When orthorhombic YInN2 (Pna21, no. 33) is calculated with HSE06, the calculated direct gap Eg^dir is 2.78 eV, the crystallographic density Dx is 5.80 g/cm^3 and the formation energy ΔEcp relative to the most competing phases is 152 meV atom⁻¹.
We ran a fit to the RPA's screening (on r2SCAN's bands) on orthorhombic Pb15TiO17 (Pmm2, no. 25) and found that its range-separation parameter is 1.24 Å⁻¹.
When chalcopyrite BeGeP2 is calculated with r2SCANh, the clamped-ion dielectric permittivity ε(∞) is 9.09, the wavenumber of the lowest optical phonon at the Γ point is 147 cm⁻¹ and the highest zone-centre phonon wavenumber with the longitudinal-optical (LO) correction is 622 cm⁻¹.
We ran r2SCAN+rVV10 on CuAlSeS (I212121) and found that its rigidity modulus is 34 GPa and its Young modulus is 90 GPa.